Calculated properties

## cubic Cu4IrNb (space group F-43m), Cu-site Pd (PdCu), 1 in every 16 substituted
LDA results
remark: doubtful: it includes the strain energy of another functional's geometry
substitutional energy: 0.3 eV

## orthorhombic HfSiW (space group Pnma), W-site Ni (NiW), 1 in every 8 substituted
HSE06 results
substitutional energy: 0.3 eV

## orthorhombic ordered In0.4Ga0.6Sb (space group F222), Sb-site Sn (SnSb) (next to 4 Ga and 2 Sb), 1 in every 15 substituted
MS0 results
remark: doubtful: it includes the strain energy of another functional's geometry
substitutional energy: 0.0 eV

## monoclinic O8SnTi3 (space group P2), O-site S (SO) (site 2 of 4), 1 in every 16 substituted
r²SCAN results
substitutional energy: 4.6 eV

## tetragonal ordered Zr0.25Ti0.75N (space group I4/mmm), N-site C (CN) (next to 4 Ti and 2 Zr), 1 in every 16 substituted
MS1 results
remark: doubtful: it includes the strain energy of another functional's geometry
substitutional energy: 1.5 eV

## rhombohedral Ge11Sn (space group R3), Sn-site Si (SiSn), 1 in every 4 substituted
PET-MAD-S 1.6 (machine-learned potential) results
substitutional energy: -0.1 eV

## monoclinic FI2KSn (space group P21/m), I-site Te (TeI) (5-fold site), 1 in every 12 substituted
rVV10 results
substitutional energy: 2.1 eV

## orthorhombic CuHfInSe4 (space group Imma), Cu-site Zn (ZnCu), 1 in every 4 substituted
HSE06 results
remark: doubtful: it includes the strain energy of another functional's geometry
substitutional energy: -0.1 eV

## monoclinic Ru5Sc6Sn (space group C2/m), Sc-site La (LaSc) (9-fold site), 1 in every 12 substituted
PBEsol results
substitutional energy: 1.6 eV

## hexagonal aluminium diboride (AlB2) (space group P6/mmm), Al-site Ag (AgAl), 1 in every 24 substituted
r²SCAN results
remark: doubtful
substitutional energy: 2.0 eV

## tetragonal ordered Hf0.5Ti0.5Al (space group P4/mmm), Hf-site Na (NaHf), 1 in every 8 substituted
LDA results
remark: doubtful: it includes the strain energy of another functional's geometry
substitutional energy: 2.0 eV

## monoclinic La4LuO9Sc (space group Cm), O-site Cl (ClO) (site 1 of 9), 1 in every 18 substituted
HSE06 results
remark: doubtful: two programs disagree under PBEsol
substitutional energy: 2.5 eV